DFT results

Crystal	Space group	Method	Shear modulus μ [GPa]	Young's modulus of elasticity [GPa]	Poisson's ratio ν	Density ρ [g/cm^3]	Bulk modulus of elasticity [GPa]	Universal elastic anisotropy (AU)	lab value
intermetallic TiGaAl2	I4/mmm	r²SCAN	92.5	219	0.18	4.56	115	0.55	-
ordered HgTe0.8S0.2	R3m	r2SCAN+rVV10	12.0	33.0	0.38	7.81	44.9	2.0	-
palmierite (potassium lead sulfate)	-	r²SCAN	22.7	58.7	0.30	4.37	47.7	0.32	density 4.33 g/cm³ (palmierite)
intermetallic Y2MnGa6	Fm-3m	r²SCAN	44.4	113	0.27	6.52	83.0	1.0	-
intermetallic Sc2CoNiAl4	Amm2	r²SCAN	66.8	168	0.25	4.16	113	0.63	-
intermetallic Mg2Ag2Au	C2/m	r²SCAN	30.5	81.7	0.34	8.69	85.4	3.2	-
ScNi4Cu2	I4/mmm	r²SCAN	54.8	148	0.35	7.92	170	0.65	-
intermetallic TiRuRhZn	P4mm	r²SCAN	89.8	236	0.31	9.48	211	0.06	-
Cs3Nb2Cl9	P63/mmc	r2SCAN+rVV10	9.7	24.4	0.26	3.71	17.1	0.09	-
Y3GeTe2	Immm	r2SCAN+rVV10	42.4	105	0.24	5.90	67.3	0.93	-
terbium cobalt germanide (TbCo2Ge2)	I4/mmm	r²SCAN	73.9	185	0.25	8.86	124	0.14	-
Cu3VSe2S2	Cmm2	r²SCAN	26.0	64.9	0.25	4.68	43.4	0.31	-
nickel rhodium silicide (NiRh4Si2)	R-3m	r²SCAN	96.8	255	0.32	9.37	230	0.07	-
lanthanum gallium vanadium oxide (LaGaV2O8)	P-3m1	r²SCAN	34.4	93.7	0.36	4.30	114	1.2	-
rubidium iron sulfide (Rb3Fe2S4)	Pnma	r2SCAN+rVV10	14.3	36.5	0.28	3.42	27.4	0.04	-
C12H8N4O	Fdd2	r2SCAN+rVV10	3.5	9.6	0.37	1.43	12.3	0.93	-
La2NiPd3Al2	P3m1	r²SCAN	32.3	86.4	0.34	7.26	86.4	0.34	-
V2W3Cr	Cmmm	r²SCAN	105	280	0.33	13.8	274	0.30	-
quadruple perovskite ThMn4Cu3O12	-	r2SCAN+U	89.8	236	0.31	6.94	212	0.14	-
Cu9Ag	P4/mmm	r²SCAN	51.4	139	0.35	9.36	154	1.7	-
ordered CuIn0.5Al0.5Se0.5S1.5	P1	r²SCAN	30.3	80.4	0.32	4.49	76.3	0.85	-
zinc titanium tin oxide (Zn2Ti2SnO7)	Cmcm	r²SCAN	32.1	83.0	0.29	4.65	56.7	1.5	-
gold aluminum sulfide (AuAlS2)	Pccm	r2SCAN+rVV10	17.8	44.5	0.25	5.42	20.7	3.5	-
HfV2MoO6	R3	r2SCAN+U	68.3	183	0.34	6.88	194	0.36	-
silver vanadium oxide (AgV6O15)	Cm	r2SCAN+U	43.2	112	0.29	4.17	78.6	1.2	-
intermetallic Ba2PdAg	P21/m	r²SCAN	12.9	33.4	0.29	6.07	26.5	0.27	-
Rb3BaCe2S6	C2/m	r2SCAN+rVV10	21.7	55.1	0.27	3.94	39.0	0.65	-
La5Ge2P2	Cmce	r2SCAN+rVV10	29.3	76.7	0.31	6.15	67.2	1.2	-
Ba3TeS2	P-3m1	r2SCAN+rVV10	23.4	59.0	0.26	4.66	41.0	1.1	-
HfTa5	Cmmm	r²SCAN	58.8	159	0.35	16.1	178	0.35	-
rubidium gadolinium zinc telluride (RbGdZnTe3)	Cmcm	r2SCAN+rVV10	12.4	31.6	0.27	5.60	21.3	3.7	-
intermetallic Pd2Pt3Zn4	P-3m1	r²SCAN	50.5	139	0.37	13.7	183	3.0	-